When Ca$_{2}$MnIrO$_{6}$ (P2$_{1}$/c, #14) is calculated with r²SCAN+U, the B$_{0}$ is 137 GPa. When Zr2NiPtCu2In2 (P-4m2) is calculated with r2SCAN, the B$_{0}$ is 148 GPa. We ran r2SCAN on MgPd$_{2}$Bi (Fm-3m, #225) and found that its B$_{0}$ is 104 GPa. When ScNiP (Pnma, #62) is calculated with r2SCAN, the B$_{0}$ is 158 GPa. We ran r2SCAN on MgHf$_{2}$Zn$_{3}$ (P4/mmm, #123) and found that its B$_{0}$ is 92 GPa. When GeSbTe$_{3}$ (R3m, #160) is calculated with r²SCAN+rVV10, the B$_{0}$ is 33 GPa. When TiV$_{2}$Ga$_{3}$ (Cmmm, #65) is calculated with r2SCAN, the B$_{0}$ is 122 GPa. When YFe$_{2}$O$_{4}$ (C2/m, #12) is calculated with r²SCAN+U, the B$_{0}$ is 159 GPa.